Calculated properties

Formula	Symmetry	Case	Method	Remark	Calculated band gap [eV]	experiment
AgRu$_{2}$Sn$_{4}$	R$\bar{3}$m	-	PBEsol	-	0.00	-
BiCuIn$_{2}$	R3m	at a pressure of 6 GPa	SCAN	-	0.00	-
CoF$_{6}$Ga	R$\bar{3}$	under uniaxial strain of +1.5% in the [0001] direction	PBEsol	-	0.00	-
Br$_{4}$I$_{2}$K$_{2}$Te	C2/m	(010) in-plane biaxial strain of -1%	HSE06	-	2.52	-
Al$_{2}$BaO$_{6}$Ti	R$\bar{3}$	-	HSE06	-	5.10	-
Al$_{6}$InSb$_{7}$	R3	-	PBEsol	-	1.11	-
C$_{4}$MoTi$_{3}$	I4/mmm	-	HISS	-	0.00	-
WIrNi2	I4/mmm	-	HSE06	-	0.00	-
C$_{30}$H$_{15}$IN$_{9}$	P1	at a pressure of 3 GPa	HSE06+D3(BJ)	doubtful: a missing or small moment may come from starting with too little spin, or none	0.00	-
K4Cd4As2BiSb	I4mm	-3.6% biaxial strain in the (110) plane	PBEsol	-	0.00	-
Hf$_{5}$Sb	Cmmm	at a pressure of 0.5 GPa	SCAN+rVV10	-	0.00	-
CaGe$_{2}$O$_{8}$Pb$_{3}$	C2	under uniaxial strain of -0.5% in the [010] direction	DD-r2SCANH	-	4.83	-
CClN	I4mm	at a pressure of 2 GPa	rev-vdW-DF2	-	4.66	-
Fe6PtPdMn2	P4mm	-	HSE06	-	0.00	-
BaIrGa6	P4/mmm	-	optB88-vdW	-	0.00	-
Al$_{4}$Pt$_{2}$V	R$\bar{3}$m	-	vdW-DF2	not the ground state	0.00	-
AlCo$_{2}$Cu$_{2}$Ni	Imm2	-	HSE06	-	0.00	-
AlCaIrO$_{6}$	P$\bar{3}$1c	-	HSE06	-	0.00	-
tetragonal BaMoO$_{4}$	-	(001) in-plane biaxial strain of -1.5%	rSCAN	-	4.61	unstrained BaMoO4 (scheelite, I41/a): optical gap = 4.5 eV (powder, ball-milled 5 h at 500 rpm, crystallite size 24 nm, UV-Vis absorption)
Hf$_{2}$Rh$_{3}$RuZr$_{2}$	P1	-	HISS	-	0.00	-
C$_{10}$H$_{10}$O$_{4}$S$_{2}$	P$\bar{1}$	at a pressure of 6 GPa	HSE06+D3	-	3.55	-
BeCd$_{5}$Te$_{6}$	P3m1	(11$\bar{2}$0) in-plane biaxial strain of +1.2%	HSE06	-	1.55	-
Ga$_{4}$In$_{2}$S$_{3}$Te$_{3}$	Cm	[010], [001] shear strain component = +6.75%	HSE06+D3(BJ)	-	1.84	-
GeS$_{4}$Si	I$\bar{4}$	(100) in-plane biaxial strain of -2%	HSE12s	-	3.73	-